Simulation summary

r²SCAN+U+rVV10 gives KMoH$_2$Cl$_8$ (P$\bar{1}$) a μ_0M_s of 0.038 T.

r²SCAN+rVV10 shifted to the HSE06 gap gives Cu2GaAlTe4 (I-42m) a calculated absorption onset energy minus bandgap of 0.17 eV, a photon energy hν at the 10 per micron onset of direct absorption of 2.03 eV, a direct contribution to the absorption coefficient at 589 nm of 13 per μm and an ideal PCE at 0.5 μm absorber thickness (direct transitions only) of 27.1 %.

DFT (r2SCAN) gives Cr$_2$MnIrN (Pmm2) a modulus of rigidity (G) of 102 GPa, a tensile modulus of 256 GPa, a Poisson ratio (ν) of 0.25, a calculated density of 10.1 g/cc, a hydrostatic bulk modulus of 172 GPa and an elastic anisotropy (universal index) of 0.06.

DFT (r2SCAN) gives Sr4PdO6 (R-3c) a m$_h$* (ab plane) of 2.3 m0 and a c-axis hole mass m$_h$,c of 1.7 m0.

r²SCAN+rVV10 shifted to the HSE06 gap gives C12H14CdCl2N2 (P21/c) a principal refractive index at 589 nm (27° from a) of 1.61, a refractive index along the b axis at 589 nm of 1.87 and a refractive index (589 nm, 26° from c) of 1.90.

DFT (r2SCAN) gives Sc2BiN (P4/nmm) a 400–700 nm absorption cross section per volume of a sphere in water in the small-particle limit of 12 μm²/μm³ and a 700–1350 nm absorption cross section per volume of a sphere in water in the small-particle limit of 5.5 μm²/μm³.

DFT (r2SCAN) predicts that TiNb$_2$In (P4/mmm) has a bandwidth of hyperbolic dispersion of 0.00 eV and an absorptive part ε$_2$ of the interband dielectric function averaged from 800 to 2500 nm of 44.

DFT (r2SCAN) gives Nb4SnGeB2 (P-6m2) a d$_{NN}$(Nb–B) of 2.27 Å, a d$_{NN}$(Nb–Ge) of 2.70 Å and a d$_{NN}$(Nb–Sn) of 2.96 Å.

r²SCAN shifted to the HSE06 gap gives Ba4RuIr2O10 (Cmc21) a calculated absorption onset energy minus bandgap of 0.00 eV, a photon energy hν at the 10 per micron onset of direct absorption of 1.40 eV, a direct contribution to the absorption coefficient at 589 nm of 23 per μm and an ideal PCE at 0.5 μm absorber thickness (direct transitions only) of 33.5 %.

DFT (r2SCAN) predicts that Zr$_3$CuC (Cmcm) has a mean Bader basin volume V$_{Bader}$ of Zr of 16.0 Å^3, a mean Bader basin volume V$_{Bader}$ of Cu of 23.1 Å^3 and a mean Bader basin volume V$_{Bader}$ of C of 15.0 Å^3.

DFT (r2SCAN) predicts that Sc$_3$Ir$_4$Al (Pmmm) has an imaginary dielectric function ε$_2$ (interband only) at 0.5 eV of 77, an imaginary dielectric function ε$_2$ (interband only) at 0.75 eV of 84, an imaginary dielectric function ε$_2$ (interband only) at 1 eV of 58, an imaginary dielectric function ε$_2$ (interband only) at 1.25 eV of 41, an imaginary dielectric function ε$_2$ (interband only) at 1.5 eV of 26 and an imaginary dielectric function ε$_2$ (interband only) at 2 eV of 15.

DFT (r2SCAN) gives MgPt$_7$Ge$_2$ (I4/mmm) a free-carrier plasma energy without interband screening of 3.91 eV, a smallest eigenvalue of the unscreened plasma frequency tensor of 3.72 eV, a lowest plasmon excitation energy of 17.86 eV, a plasmonic figure of merit −ε′/ε″ at 633 nm of 0.20, a solar energy absorption of an opaque layer of 36 % and a visible light transmittance of a 10 nm film of 18 %.

DFT (r2SCAN) predicts that Sr$_2$MnNi$_3$Ge$_4$ (P$\bar{4}$m2) has a ΔE$_f$ of -0.46 eV per atom.

DFT (r2SCAN) gives BaAgF$_4$ (Cmcm) a modulus of rigidity (G) of 12.3 GPa, a tensile modulus of 33.4 GPa, a Poisson ratio (ν) of 0.35, a calculated density of 5.26 g/cc, a hydrostatic bulk modulus of 29.7 GPa and an elastic anisotropy (universal index) of 3.9.

DFT (r2SCAN) gives KFe3Cl8 (C2/m) a Curie point of 118 K, a mean-field ordering temperature of 233 K, a Curie–Weiss θ of -198 K and an energy width of the spin-wave spectrum of 42 meV.

DFT (r2SCAN) predicts that ScPd$_4$Au$_4$ (I4/mmm) has a Sc 3d PDOS per atom integrated over occupied states of 1.8, a scandium 3d band centre (filled states only, Fermi level at zero) of -3.17 eV, a Pd 4d PDOS per atom integrated over occupied states of 9.4, a palladium 4d band centre (filled states only, Fermi level at zero) of -2.37 eV, an Au 5d PDOS per atom integrated over occupied states of 9.7 and a gold 5d band centre (filled states only, Fermi level at zero) of -4.58 eV.

DFT (r2SCAN) gives Y$_2$Cu$_6$Ga (P$\bar{3}$m1) a real permittivity ε′ at 633 nm of -14 and an imaginary part of the dielectric function at 633 nm of 14.

r²SCAN+rVV10 predicts that KNaPo (Pnma) has a m$_e$* along c of 0.18 m0, an a-axis electron effective mass of 0.18 m0 and an effective electron mass in the b direction of 0.19 m0.

DFT (r2SCAN) gives Ti$_3$Se (P4$_2$/n) a net magnetization of 0.00 Bohr magnetons per atom.

DFT (r2SCAN) gives YMn2B2 (I4/mmm) a log-log slope of magnetic moment versus volume of 1.38 and a hydrostatic bulk modulus of 121 GPa.

DFT (r2SCAN) predicts that BaPdZn$_3$ (Cmcm) has an elastic constant C$_{44}$ of 19.1 GPa, an elastic constant C$_{55}$ of 23.1 GPa and an elastic constant C$_{66}$ of 32.6 GPa.

DFT (r2SCAN) gives K$_2$PaTe$_3$O$_{12}$ (R$\bar{3}$m) a principal component of the electric field gradient at the potassium site of 0.23 ×10²¹ V/m², an EFG asymmetry parameter η at the K site of 0.00, an abs(C$_Q$) for K of 0.330 MHz, a highest pure quadrupole resonance frequency of potassium of 0.165 MHz, a principal component of the electric field gradient at the tellurium site of -11.1 ×10²¹ V/m² and an EFG asymmetry parameter η at the Te site of 0.45.

DFT (r2SCAN) predicts that Hf$_4$MnCu (P4/mmm) has a magnetic moment on the manganese atom of 3.74 Bohr magnetons.

DFT (r2SCAN) gives TiVCr (Amm2) a ΔE$_f$ of 0.07 eV per atom.